Calculated properties

We ran SevenNet-l3i5 (machine-learned potential) on the (010) surface of Pd2InSb (P21/c) (9.4 Å film) and found that its specific surface energy is 0.7 J/m².